DFT results

We ran HSE06 on Cd2Zn4S2TeSe3 in Cm (+2% uniaxial strain along [001]) and found that its computed E_gap is 1.66 eV.
We ran mTASK on orthorhombic Zn3STe2 in C222, orthorhombic (-2.25% biaxial strain in the (001) plane) and found that its computed direct band gap is 1.633 eV.
When tetragonal IrAuCd2In2 in P4/mmm, tetragonal is calculated with HSE06, the computed E_gap is 0.00 eV.
When trigonal BaRh2S6 in P-31m, trigonal is calculated with r2SCAN, the cell volume per atom is 21.0 Å³/atom.
When tetragonal Cs2HfBr5I in I4mm, tetragonal is calculated with r²SCAN+rVV10, the density ρ is 4.923 g cm⁻³, the mean NN distance is 2.911 Å, the unit-cell parameter a is 7.747 Å, the c is 10.91 Å and the average of the 14 shortest interatomic distances from the Cs site is 3.992 Å.
We ran MACE-MPA-0 (machine-learned potential) on trigonal IrNi4Ag in P3m1, trigonal and found that its frequency of the lowest Γ-point optical mode (negative values denote imaginary frequencies) is 48.88 cm-1.
We ran HSE06 on orthorhombic Nb3Ga4 in Immm, orthorhombic and found that its cell volume per atom is 16.3 Å³/atom.
We ran PBEsol+SOC on cubic MnNi7 in Fm-3m, cubic and found that its magnetic moment is 0.96 μB/atom.
We ran HSE06+D3(BJ) on Mo3VS8 in P-6m2 (+0.75% biaxial strain in the (0001) plane) and found that its magnetic moment is 0.08 μB/atom.
We ran r2SCAN on monoclinic CaGe2O5 and found that its computed E_gap is 3.36 eV.
When monoclinic ordered In2S0.5Se0.5Te2 in Cm, monoclinic (on the lattice of Sb4SSeTe4) is calculated with HSE06+D3(BJ), the computed E_gap is 0.19 eV.
We ran r²SCAN+D3(BJ) on monoclinic C8H8I4 in P21/c, monoclinic (+3% uniaxial strain along [010], other dimensions held) and found that its computed E_gap is 2.67 eV.
When SnSb2Te4 in R-3m (+1.5% uniaxial strain along [1-100], other dimensions held) is calculated with vdW-DF-C09, the computed E_gap is 0.26 eV.
We ran rev-vdW-DF2 on trigonal ordered Hf0.8Zr0.2S1.8Te0.2 in P3m1, trigonal and found that its cell volume per atom is 22.9 Å³/atom.
We ran MACE-MPA-0 (machine-learned potential) on BaSn in P63/mmc and found that its ΔE_f is -0.52 eV/atom.
When tetragonal BaSr2ZnSb2O in I4mm, tetragonal is calculated with HSE06, the density of states N(E) averaged over approximately E_F ± 0.2 eV is 0.247 states/eV per atom.
When tetragonal Ba2Ca2Sb2Se in I4/mmm, tetragonal is calculated with GLLB-SC, the computed direct band gap is 1.678 eV.
When rhombohedral Ni2ZrSnO6 in R3, rhombohedral (spins alternating (0001) planes) is calculated with optB88-vdW, the highest spin moment of any atom is 1.438 Bohr magnetons.
We ran MVS on cubic MnIrCoSn in F-43m, cubic and found that its density of states N(E) averaged over approximately E_F ± 0.2 eV is 0.303 states/eV per atom, its mean Fermi speed is 6.278 10⁵ m/s, its spin polarisation near the Fermi level is 36.45 % and its highest spin moment of any atom is 3.633 Bohr magnetons.
We ran optB88-vdW on monoclinic Sr2IrInO6 in C2/m, monoclinic (+1.5% biaxial strain in the (001) plane) and found that its magnetic moment is 0.20 μB/atom.
When Ir2ZnAl in Pm-3m is calculated with MACE-MPA-0 (machine-learned potential), the polycrystalline shear modulus in the Voigt-Reuss-Hill approximation is 109.8 GPa, the Hill-averaged Young's modulus is 284.4 GPa, the largest normal-mode wavenumber at the simulation cell's Brillouin-zone center is 336.9 cm-1, the ΔE vs. Fm-3m order is 9.985 meV per atom, the isotropic Poisson ratio (VRH) is 0.295 and the speed of sound (longitudinal, polycrystalline) is 5.116 km s⁻¹.
When trigonal Fe3Pt2 in P-3m1, trigonal is calculated with r2SCAN, the magnetic moment is 2.12 μB/atom.
We ran HSE06 on trigonal NaAlS2 in P-3m1, trigonal and found that its cell volume per atom is 17.9 Å³/atom.
When rhombohedral SnZnHf2O6 in R3, rhombohedral is calculated with rev-vdW-DF2, the computed direct band gap is 3.035 eV.
When tetragonal CaMgSb in I4/mmm, tetragonal is calculated with PET-OMat-S (machine-learned potential), the elastic stiffness constant C44 is 24.18 GPa, the isotropic Poisson ratio (VRH) is 0.222, the speed of sound (longitudinal, polycrystalline) is 4.582 km s⁻¹, the isotropic aggregate V_S is 2.739 km s⁻¹ and the Debye temperature from elastic constants is 300.9 K.
When trigonal Li2PbF6 in P-31m, trigonal is calculated with SevenNet-0 (machine-learned potential), the cell volume per atom is 12.1 Å³/atom.
When hexagonal Y3AuZn2Al3 in P-62m, hexagonal is calculated with MS-B86bl, the cell volume per atom is 20.5 Å³/atom.
We ran r2SCAN on tetragonal ordered ScHf2.5Zr0.5N4 in I4/mmm, tetragonal (at 4 GPa) and found that its volume change is -1.435 %.
When CdGa2 in I4/mmm is calculated with r2SCAN, the density of states N(E) averaged over approximately E_F ± 0.2 eV is 0.346 states/eV per atom and the mean Fermi speed is 13.29 10⁵ m/s.
We ran CAM-B3LYP on Hg4STe3 in P3m1 (remark: doubtful) and found that its computed direct band gap is 0.986 eV.
When Y3ZrO in Pm-3m is calculated with r2SCAN, the isotropic Poisson ratio (VRH) is 0.325.
When orthorhombic ErSeI in Pmmn, orthorhombic (-0.5% biaxial strain in the (001) plane) is calculated with r²SCAN+D3(BJ) (remark: not the ground state), the highest spin moment of any atom is 2.856 Bohr magnetons.